Calculated properties

- slab model of the antipolar orthorhombic Pbca Hf₀.₅Zr₀.₅O₂ (001) surface (free-standing, 6 cation layers), indexed on a 10.0 × 5.2 × 5.1 Å cell, Hf and Zr in alternate planes, bare, doped with 2 N for O and 1 O vacancy per 53 Å² cell, dopants in the outermost cation layer: PBEsol on r2SCAN+rVV10 geometries (remark: not checked against measurements; includes a lasting rearrangement of the host) E_sol (NH₃ in, H₂O out) 2.234 eV per N, E_vac offset change vs. undoped film (dopant-side face − far face) 0.28 eV
- Pca2_1 ZrO₂ (100) slab in vacuum (6 cation layers), polar axis c, 1×2 cell, bare, doped with 1 N for O and 1 F for O per 51 Å² cell, dopants in the outermost cation layer: PBEsol on r2SCAN+rVV10 geometries (remark: not checked against measurements) ΔE_sol for host + HF + NH₃ → N-doped host + H₂O 0.936 eV per N, E_vac offset change vs. undoped film (dopant-side face − far face) -0.38 eV